With PBE0-D3(BJ)/SMD//B3LYP-D4, we obtain for the aqueous cleavage of the Si-Si bond of SiH2F-SiH3 (a cluster model of silicon) by water (helped by H3PO4) (3 further explicit waters, etchant at 1 mol/L, associative path) (remark: this method missed its lab check; the vibrations don't confirm a saddle) a relative Gibbs energy of TS2 (Si-Si cleavage, 25 °C, separated reactants = 0) of 101.7 kJ mol⁻¹.
With LC-ωPBE-D3(BJ)/SMD//B3LYP-D4, we obtain for the scission of the Si-N bond of Si(NH2)2F-NHSiH3 (a Si3N4 model cluster) by HF2⁻ in aqueous solution (6 extra explicit H2O, [etchant] = 1 M, associative pathway) (remark: this method missed its lab check) a Gibbs energy of the Si–O bond-forming transition state (TS2) at 25 °C measured from the reactants at infinite separation of 17.1 kJ mol⁻¹, a Gibbs free energy of the second intermediate (adduct) relative to the separated reactants at 25 °C of 8.1 kJ mol⁻¹ and a ΔG‡ of TS3 (step with 2 H transfers) with respect to the separated reactants at 25 °C of 8.8 kJ mol⁻¹.
With LC-ωPBE-D3(BJ)/SMD//B3LYP-D4, we obtain for acid hydrolysis of the Ge–O bond in the GeO2 cluster model Ge(OH)3-OGe(OH)3 by aqueous H3O⁺ (2 extra explicit H2O, [etchant] = 1 M, associative pathway) (remark: this method missed its lab check; in ωB97M-V/SMD it lies below a neighboring minimum, so is no barrier from that side; probably too high, as the hydronium must stay beside the bond) a relative free energy of the second transition structure (H transfer) at 25 °C, with the sum of the isolated reactants set to zero of 46.3 kJ mol⁻¹ and a Gibbs energy of the third activated complex (breaking of the Ge-O bond and transfer of H) minus that of the separated reactants at 25 °C of 41.1 kJ mol⁻¹.
With r2SCAN-D4/SMD//B3LYP-D4, we obtain for H3PO4-induced splitting of Si(OH)3-N(CH3)SiH3 (SiCN model cluster) at its Si–N bond under aqueous conditions (3 extra explicit H2O, [etchant] = 1 M, associative pathway) (remark: this method missed its lab check; a structure keeps a stray imaginary mode) a Gibbs free energy of TS2 (Si–N bond cleavage) relative to the separated reactants at 25 °C of 5.9 kJ mol⁻¹.
Calculations on the aqueous cleavage of the Si-O bond of Si(OH)3-OSO2OH (a cluster model of SiO2 in sulfuric acid) by OH⁻ with N(CH3)4⁺ (1 M pre-complexed etchant, +3 explicit H2O, associative route) with LC-ωPBE-D3(BJ)/SMD//B3LYP-D4 (remark: this method missed its lab check; no saddle was found, so a constrained structure stands in for it) yield a free energy of the second transition state (Si–O bond breaking and hydrogen transfer) with respect to the isolated reactants at 25 °C of -98.0 kJ mol⁻¹.
Calculations on the aqueous cleavage of the Sc-O bond of ScCl2(H2O)-OSc(OH)2(H2O) (a cluster model of Sc2O3) by H3PO4 (3 further explicit waters, etchant at 1 mol/L, a path on which the metal first binds the new group) with PBE0-D3(BJ)/SMD//B3LYP-D4 (remark: this method missed its lab check; in ωB97M-V/SMD it lies below a neighboring minimum, so is no barrier from that side; includes the metal's uptake of water; the metal may hold too few waters; forms with a further bridge, which can be much lower, were left out) yield a relative free energy of the second transition structure (H transfer) at 25 °C, with the sum of the isolated reactants set to zero of -114.9 kJ mol⁻¹.
Calculations on the HF-mediated splitting of the Hf–O bond in the HfF3-OSi(OH)3 cluster model of hafnium silicate in aqueous media (3 additional explicit waters, etchant concentration 1 mol/L, via initial coordination of the entering group to the metal) with ωB97M-V/C-PCM//B3LYP-D4 (remark: this method missed its lab check; in ωB97M-V/SMD it lies below a neighboring minimum, so is no barrier from that side; includes the metal's uptake of water; the metal may hold too few waters; forms with a further bridge, which can be much lower, were left out) yield a relative free energy of the second transition structure (H transfer) at 25 °C, with the sum of the isolated reactants set to zero of -121.3 kJ mol⁻¹.
With r2SCAN-D4/SMD//B3LYP-D4, we obtain for the reaction in which HF2⁻, accompanied by NH4⁺, splits the Si–N bond of the silicon nitride model fragment Si(NH2)3-NH2 in an aqueous medium (1 M pre-complexed etchant, +3 explicit H2O, associative route) (remark: this method missed its lab check) a relative free energy of the second transition structure (H transfer) at 25 °C, with the sum of the isolated reactants set to zero of -37.7 kJ mol⁻¹ and a ΔG(INT3, adduct) vs. separated reactants at 25 °C of -43.2 kJ mol⁻¹.
With ωB97M-V/C-PCM//B3LYP-D4, we obtain for the aqueous cleavage of the Hf-N bond of Hf(NH2)3-NHHf(NH2)3 (a cluster model of a nitrogen-rich nitride of Hf) by H2O2 (keeping its O-O bond) (3 further explicit waters, etchant at 1 mol/L, a path on which the metal first binds the new group) (remark: this method missed its lab check; includes the metal's uptake of water; the metal may hold too few waters; forms with a further bridge, which can be much lower, were left out) a relative free energy of the second transition structure (H transfer) at 25 °C, with the sum of the isolated reactants set to zero of -403.2 kJ mol⁻¹.
Calculations on Zn-Te bond oxidation in an aqueous medium with H2O2 as the oxidizing agent (ZnTe represented by a Zn(OH)(H2O)2-TeH cluster) (multistep oxidation in 1 M etchant with 3 extra explicit solvent waters) with ωB97M-V/SMD//B3LYP-D4 (remark: this method missed its lab check; probably too high, as this functional overestimates saddles with a long O-O bond; includes the metal's uptake of water; the metal may hold too few waters) yield a ΔG(TS2) vs. separated reactants (Te–O forming, Zn–Te and O–O breaking, H transfer, 25 °C) of 94.7 kJ mol⁻¹.
With PBE0-D3(BJ)/SMD//B3LYP-D4, we obtain for the Si-Si bond rupture of SiF2-Si under attack by F⁻ (with NH4⁺) in aqueous solution, on an edge of a ten-atom cage of silicon with H caps, as on a (100) face (cluster model) (1 M pre-complexed etchant, +3 explicit H2O, associative route) (remark: this method missed its lab check; no saddle was found, so a constrained structure stands in for it; in ωB97M-V/SMD it lies below a neighboring minimum, so is no barrier from that side) a relative Gibbs energy of TS2 (Si-Si cleavage, 25 °C, separated reactants = 0) of 41.3 kJ mol⁻¹.
Calculations on wet-chemical scission of the titanium silicate model compound TiF3–OSi(OH)3 at its Ti–O bond by aqueous H2O2 along a pathway that conserves the O–O bond (3 additional explicit waters, etchant concentration 1 mol/L, via initial coordination of the entering group to the metal) with ωB97M-V/SMD//B3LYP-D4 (remark: this method missed its lab check; in ωB97M-V/SMD it lies below a neighboring minimum, so is no barrier from that side; includes the metal's uptake of water; the metal may hold too few waters; forms with a further bridge, which can be much lower, were left out) yield a relative free energy of the second transition structure (H transfer) at 25 °C, with the sum of the isolated reactants set to zero of -7.2 kJ mol⁻¹, a relative Gibbs energy of the third transition state (hydrogen transfer, 25 °C, separated reactants = 0) of -14.7 kJ mol⁻¹ and a free energy of the H-transfer transition state TS4 relative to the isolated reactants at 25 °C of -18.2 kJ mol⁻¹.